Simulation summary

Interstitial H in GaAl2P3 in Cc was studied in r²SCAN with HSE06 band edges, where its transition level above valence band (+1/-1) equals 1.28 eV and its transition level below conduction band (+1/-1) equals 1.01 eV. Within r²SCAN with HSE06 band edges, Li on Ca's site in Ca2Zr3O8 in C2/m (remark: further charges may be stable) is found to have a zero phonon line (electron capture at charge 0) of 4.19 eV, a relaxation energy (electron capture at charge 0) of 1.41 eV, a mean phonon energy (electron capture at charge 0) of 52 meV, a lower bound on the Huang Rhys factor (electron capture at charge 0) of 27.2, a classical barrier to nonradiative capture (electron capture at charge 0) of 1.36 eV and an emission peak if radiative (electron capture at charge 0) of 2.77 eV. Mg incorporated on the Li sublattice in triclinic Li8Nb2O9 in P-1, No. 2 (most favourable growth environment for this defect, position 2i, (x, y, z) = (0.29, 0.63, 0.05)) was studied in r²SCAN with HSE06 band edges (remark: further charges may be stable), where its formation energy with Fermi level at valence band top (charge +1) equals -3.68 eV and its formation energy with Fermi level at valence band top (charge 0) equals 0.44 eV. A neutral La-site vacancy in orthorhombic La3Pt2Zn2Ge4 in Immm, No. 71 (Wyckoff 4j, x = 0.5, y = 0, z = 0.36, lanthanum-rich growth) was studied in r²SCAN, where its unrelaxed formation energy equals 4.53 eV and its change of net moment equals 0.0 μB. the cubic Ta8CN7(1 1 1) surface in Fm-3m, No. 225 (terminated by 4 Ta over CN3 and, on the other side, terminated by 4 N over 4 Ta) was studied in r²SCAN, where its mean tensile surface stress averaged over directions equals 0.1 N/m. the orthorhombic Ba2Cu3O5(0 1 1) surface in Immm, No. 71 (terminated by O over Cu) was studied in r²SCAN, where its work function equals 5.65 eV. the trigonal CaZn2P2(10-11) surface in P-3m1, No. 164 (terminated by Zn over P) was studied in r²SCAN, where its calculated gap at face equals 1.12 eV. Within r²SCAN, the (100) surface of Sc2RuAg3 in P4/mmm (ending in half a plane of Sc2Ag over RuAg2) is found to have a tensile surface stress averaged over directions of 2.1 N/m. Within r²SCAN+rVV10, rhombohedral GeAs in R3m, No. 160 is found to have a layer thickness between outermost nuclei of 4.70 Å, a layer strain when freed of -0.3 %, a layer spacing in the crystal of 7.86 Å and a shortest contact between layers of 3.84 Å. Within r²SCAN+U, a chemically disordered alloy of Y2Mo1.75Ti0.25O7 in I4_1/a, No. 88 is found to have a formation energy of -3.05 eV per atom. An O-site vacancy in high-pressure clinoenstatite (MgSiO3) (on the 8f position with (x, y, z) = (0.12, 0.27, 0.13)) was studied in HSE (remark: further charges may be stable), where its transition level above valence band (+2/0) equals 2.98 eV and its transition level below conduction band (+2/0) equals 3.65 eV. LaSmNBr3 in C2/m was studied in r²SCAN+rVV10, where its formation energy equals -2.16 eV per atom. Within r²SCAN, the tetragonal VPt(1 0 0) surface in P4/mmm, No. 123 (terminated by a half-occupied layer of Pt over V) is found to have a surface energy of 2.60 J/m². Within r²SCAN with HSE06 band edges, Mg incorporated on the Y sublattice in cubic YInF6 in Fm-3m, No. 225 (in the growth regime where the defect forms most readily) (remark: further charges may be stable) is found to have a formation energy with Fermi level at valence band top (charge +1) of 1.45 eV, a formation energy with Fermi level at valence band top (charge 0) of 0.97 eV and a formation energy with Fermi level at valence band top (charge -1) of 4.21 eV. H at an interstitial site in tetragonal Al2BiSb in I-42d, No. 122 (in the growth regime where the defect forms most readily) was studied in r²SCAN+rVV10 with HSE06 band edges, where its formation energy with Fermi level in mid gap equals 1.38 eV. the monoclinic MnSeO3(0 1 0) surface in P2_1/c, No. 14 (terminated by Se (out of SeO) over a half-occupied layer of Mn2O4, O (out of SeO), O, Mn, O, SeO, SeO, O, Mn, O and SeO) was studied in r²SCAN+U, where its filled surface states above valence top equals 0.24 eV and its tensile surface stress averaged over directions equals 0.0 N/m.